Simulation summary

Calculations on the (102) surface of OsIr (P4/nmm) (slab: large) with r2SCAN yield a DFT-r2SCAN adsorption energy of atomic nitrogen of -1.27 eV, a DFT-r2SCAN adsorption energy of atomic oxygen of -0.32 eV and a r²SCAN adsorption energy difference ΔE_N* − ΔE_O* of -0.95 eV. With r2SCAN, we obtain for Ba3Al12S20(010) surface (Pmn2_1) a DFT-r2SCAN adsorption energy of atomic nitrogen of -0.43 eV. Calculations on the (111) surface of W3NiGa2C (Fd-3m) (slab: large) with r2SCAN yield a DFT-r2SCAN adsorption energy of atomic nitrogen of -1.41 eV, a DFT-r2SCAN adsorption energy of atomic oxygen of -1.42 eV and a r²SCAN adsorption energy difference ΔE_N* − ΔE_O* of 0.01 eV. Calculations on the (10-10) surface of Co2Ir5Zn (P-6m2) (slab: large) with r2SCAN yield a DFT-r2SCAN adsorption energy of atomic nitrogen of -0.44 eV, a DFT-r2SCAN adsorption energy of atomic oxygen of 0.10 eV and a r²SCAN adsorption energy difference ΔE_N* − ΔE_O* of -0.54 eV. Calculations on the (100) surface of Mn2Os3Si (Immm) (slab: large) with r2SCAN yield a DFT-r2SCAN adsorption energy of atomic nitrogen of -0.85 eV, a DFT-r2SCAN adsorption energy of atomic oxygen of -0.97 eV and a r²SCAN adsorption energy difference ΔE_N* − ΔE_O* of 0.12 eV. With r2SCAN, we obtain for CrB-type nickel monoboride(111) surface (slab: large) a DFT-r2SCAN adsorption energy of atomic nitrogen of -0.72 eV, a DFT-r2SCAN adsorption energy of atomic oxygen of -0.53 eV and a r²SCAN adsorption energy difference ΔE_N* − ΔE_O* of -0.19 eV.